Calculated properties

Cr3Se4 [P-1], V substituting for Cr (site 1 of 2), 1 in 12 by DFT-r2SCAN => density of states within about 0.4 eV of the Fermi energy 0.264 states/eV per atom, spin polarization around the Fermi energy 13.28 %, total magnetic moment per cell 0.982 Bohr magnetons, highest spin moment of any atom 3.336 Bohr magnetons
tetragonal PtNi4 [No. 87] by PBEsol+SOC => magnetic moment per atom 0.56 Bohr magnetons per atom
tetragonal Mg2TiPd9 [No. 123], Ti_Pd[0] (site 1 of 4), cell size N_atoms = 48 by DFT-PBEsol => density of states within about 0.4 eV of the Fermi energy 0.749 states/eV per atom
KGeVCl6 [P312] by DFT-PBEsol => highest spin moment of any atom 1.867 Bohr magnetons
cubic Zr3Au2Al [No. 227], Li_Au, 1/8 substitution by DFT-r2SCAN (remark: doubtful) => substitutional energy 1.19 eV
B3 BeS, Bi_Be, with 12.5% bismuth by DFT-PBEsol (remark: doubtful) => total magnetic moment per cell 0.249 Bohr magnetons, highest spin moment of any atom 0.033 Bohr magnetons
(11-20)-oriented rhombohedral CdZn2S2Se surface [No. 160], 5.9-Å-thick slab by DFT-PBEsol => VBM depth below vacuum 5.97 eV
tetragonal ScRh2NiB [No. 123], Co_Rh, 1/12 substitution by HSE12 => density of states within about 0.4 eV of the Fermi energy 0.052 states/eV per atom
tetragonal Pt2Si, Co_Pt, 1/16 substitution by MACE-MPA-0 (machine-learned potential) (remark: doubtful: the cell's symmetry or starting geometry may have kept it from a lower structure) => substitutional energy 0.78 eV
Ba2Au3 [R-3m], (11-20) surface, 11.9 Å film by HSEsol => calculated band-gap energy 0.00 eV
tetragonal MgRh2Pt [No. 123], Cu_Rh, 1/16 substitution by DFT-r2SCAN => density of states within about 0.4 eV of the Fermi energy 0.771 states/eV per atom
tetragonal Y2RuNi3Ga4 [No. 115], Al_Ga (site 2 of 3), 1/16 substitution by HSE12s => density of states within about 0.4 eV of the Fermi energy 0.411 states/eV per atom